Calculated properties

1. amorphous phase of WO3, reaction W-O + HF → W-F + H-O of one molecule with one W-O bond, product of attack on a representative 1.93 Å W–O bond, attacked W initially coordinated by 6 O, leaving O by 2 W at 109° to that bond: r2SCAN+rVV10 (remark: a learned potential made the glass; its cells are open ones, with large voids; the attacked bond doesn't fully break) distance between the attacked W and the leaving O 2.17 angstrom, interatomic distance from the attacked W center to the F of the reacting molecule 1.89 angstrom, distance d(F–H) between the molecule's F and the H being transferred 2.15 angstrom, interatomic distance between the departing O and the migrating H 0.98 angstrom
2. post-reaction complex of the gas-phase protolysis Rh(NH2)F5 + NH3 → Rh(NH2)2F4 + HF, spin doublet: PBE0-D3(BJ)//ωB97X-D3(BJ) (remark: not checked against measurements; spin-contaminated) ΔH(298 K) relative to separated reactants -183.5 kJ/mol
3. wet chemical oxidation of the Si-Ge bond in SiGe (cluster model SiH3-GeH3) by aqueous H2SO5, +3 explicit H2O, [preassociated etchant] = 1 M, one-step oxidation: r2SCAN-D4/SMD//B3LYP-D4 (remark: this method missed its lab check; another saddle is lower in this method; ωB97M-V's barriers for Ge and SiGe are far above those from measured etch rates) Gibbs free energy barrier at 25 °C (largest rise from the reactants or any preceding minimum) 90.5 kJ/mol, log10 of the pseudo-first-order Eyring rate constant per bond in s⁻¹ at 25 °C and 1 mol/L preassociated etchant -3.1
4. Si-Si scission of SiH(NH2)2-SiH3 by HF, aqueous phase, Si-rich SiN_x cluster model, microsolvated by 3 extra waters, 1 mol/L etchant, associative route: DLPNO-CCSD(T)/CBS//B3LYP-D4 plus ωB97M-V/SMD solvation (remark: this method missed its lab check; in ωB97M-V/SMD it lies below a neighboring minimum, so is no barrier from that side) G(TS2, 2 H transfers) − G(separated reactants) at 25 °C 16.5 kJ/mol
5. sixfold-coordinated site on ScF3(100), reaction ScBr3* → Sc vacancy + ScBr3(g) at a top Sc atom (originally bonded to 6 F), surface unit cell of 1.62 nm²: RPBE//r2SCAN+rVV10 (remark: not checked against measurements; a state may be metastable; includes a rearrangement of the surface; the vacancy's form may be peculiar to r2SCAN+rVV10) energy cost of releasing the etch product from the surface into the gas phase 2.42 eV
6. aqueous oxidation of the Si-Si bond of SiH-Si under the dimer of a nine-atom cage cut from Si(100) and capped with H (a cluster model of silicon) by peracetic acid, explicit solvation by 3 extra waters, 1 molar etchant, oxidation in more than one elementary step: ωB97M-V/C-PCM//B3LYP-D4 (remark: this method missed its lab check; no saddle was found, so a constrained structure stands in for it) G_rel of the 1st TS (forming Si–O bond, 25 °C, zero at separated reactants) 102.4 kJ/mol
7. a-InGaZnO4 with OH (reconstructed) + 0.9 HF nm⁻², recoil ejection of GaF from the surface, T = 0 K, supercell area 1.16 nm², outward normal recoil of the whole GaF species, with its Ga atom 1.70 Å deeper than the topmost atom and 4 Ga–O bonds to the surface: HSE06 on r2SCAN geometries (remark: not checked against measurements; a learned potential made the glass) ΔE for removal of neutral GaF to infinity (all atoms frozen) 8.71 eV
8. beta-Si3N4, Ir interstitial (Ir_i), charge -2, spin 1/2, about C3h symmetry, nucleus: N with 3 Si at 1.73 to 1.75 Å, 5.42 Å from the atom with the most spin, mean of 6 alike: HSE (remark: this charge is never the stable one) ¹⁴N principal hyperfine coupling constant (smallest in magnitude) 0.70 MHz, intermediate-magnitude principal value of the ¹⁴N hyperfine tensor 0.72 MHz, ¹⁴N hyperfine A-tensor eigenvalue with the largest absolute value 1.00 MHz, core spin-polarisation contribution to the ¹⁴N Fermi contact term -0.05 MHz
9. amorphous In-Ga-Zn oxide (In:Ga:Zn = 1:1:2), O atom (bonded to 2 Ga and 1 Zn; 3.70 Å from the defect) at an O vacancy with one H 3.1 Å away (charge -1; as H on metal; the missing O was bonded to 1 In, 1 Ga and 2 Zn; the metals nearest to the vacant site are In at 1.7 Å, In at 2.1 Å, Zn at 2.2 Å, Ga at 2.7 Å and Zn at 3.2 Å): r²SCAN (remark: such values missed their lab check; a learned potential made the glass; metals trap two of the electrons, and in HSE06 such forms are almost never as stable as charge +1; includes a lasting rearrangement of the glass) ¹⁷O quadrupole coupling constant (C_Q) 4.22 MHz, EFG tensor asymmetry 0.51
10. amorphous In-Ga oxide (In:Ga = 1:5), O atom (bonded to 1 In and 2 Ga; to 2 In and 2 Ga without the defect; 3.22 Å from the defect) at an O vacancy (charge +2; the missing O was bonded to 3 Ga; nearest metals Ga at 2.1 Å, Ga at 2.5 Å, Ga at 2.8 Å, Ga at 3.1 Å and Ga at 3.2 Å): HSE06 on r2SCAN geometries (remark: such values missed their lab check; a learned potential made the glass) ¹⁷O quadrupole coupling constant (C_Q) 4.92 MHz
11. a free-standing (111) film of 5 cation layers cut from polar orthorhombic (Pca21) HfO2, polar axis c, with 1 × (O replaced by N on the positive face and H⁺ added on the negative face) per 45 Å² cell: PBEsol on r2SCAN+rVV10 geometries (remark: not checked against measurements) E(modified film + released H2O) − E(bare film + consumed NH3), per pair of charges added to the faces 0.273 eV
12. unpassivated germanium (100) in the p(2×2) tilted-dimer structure, C atom (bonded to H and 2 C; one of 3 alike) of intact adsorbed pyridine, adsorbed at a surface density of 0.78 × 10¹⁴ per cm²: r2SCAN ΔSCF on r2SCAN+rVV10 geometries (remark: not checked against measurements) initial-state part of the C 1s shift (relative to C bonded to H and 2 C in gaseous pyridine, a mean over 3 such atoms) 1.60 eV